DFT results

At the r2SCAN on r2SCAN+rVV10 geometries level, an O atom (bonded to C; one of 4 alike) of intact adsorbed W(CO)6 on bare anatase-phase TiO2 (101) substrate (0.86 nm⁻² coverage) shows a Bader atomic charge q(O) in the electronic ground state of -1.15 e, a Bader atomic charge q(O) in the core-hole final state, hole charge counted of -0.70 e, a ΔN_Bader of the adsorbate (core-hole state minus ground state, overestimates charge transfer) of 0.08 and an initial-state O 1s CLS range over like atoms (max − min) of 0.09 eV.